Calculated properties

tetragonal IrRu8 (I4/mmm) by PET-OMat-S (machine-learned potential) => formation energy from the elements 0.07 eV atom⁻¹
tetragonal CaPd2Au4 (I4/mmm) by PBEsol => DOS near E_F (about ±0.2 eV) 0.363 states/eV per atom, shear modulus (VRH average) 40.56 GPa, Hill-averaged Young's modulus 110.7 GPa, elastic stiffness c11 179.9 GPa, elastic stiffness c12 132.9 GPa, elastic stiffness c13 94.49 GPa